First-principles data

We ran DFT (PBEsol) on Au₂PbS₄Si (space group I222, no. 23) (remark: doubtful: it relaxed to a cell whose proportions differ from the given one's by over 8%) and found that its formation energy per atom is -0.4 eV per atom.
When ruthenium tetraphosphide (space group C222₁, no. 20) is calculated with HSE06 hybrid DFT, the formation energy per atom is -0.6 eV per atom.
We ran DFT (PBEsol) on AsFe₈P₂Sb₅ (space group Cm, no. 8) (remark: doubtful) and found that its formation energy per atom is -0.1 eV per atom.
When Hf₃S₅Te (space group P31m, no. 157) is calculated with PET-MAD-S 1.6+D3(BJ) (machine-learned potential), the formation energy per atom is -1.7 eV per atom.
We ran DFT (PBEsol) on Mn2Ga2Si (space group P-3m1) (spins ferromagnetic) and found that its formation energy per atom is -0.2 eV per atom.
When PbSi9C2 (space group P3m1) is calculated with r2SCAN meta-GGA (remark: doubtful: it includes the strain energy of another functional's geometry), the formation energy per atom is 0.7 eV per atom.
We ran LAK on Co₇Pt (space group Fmm2, no. 42) (remark: doubtful: it includes the strain energy of another functional's geometry) and found that its formation energy per atom is 0.0 eV per atom.
When BaRhO6Cl (space group P312) is calculated with DFT (PBEsol) (remark: doubtful: two programs disagree under PBEsol), the formation energy per atom is -0.7 eV per atom.
We ran SevenNet-l3i5 (machine-learned potential) on Ir₅Pt (space group Cmmm, no. 65) and found that its formation energy per atom is 0.0 eV per atom.
When LuCuO3 (space group Pbcm) is calculated with MACE-MPA-0 (machine-learned potential), the formation energy per atom is -2.3 eV per atom.
When CaCoP₂Rh₄ (space group Immm, no. 71) is calculated with RPA@r²SCAN (remark: doubtful: it includes the strain energy of another functional's geometry), the formation energy per atom is -0.6 eV per atom.
We ran optB88-vdW on As₃AuCa₂Cu₄ (space group P-4m2, no. 115) (remark: doubtful: it includes the strain energy of another functional's geometry) and found that its formation energy per atom is -0.5 eV per atom.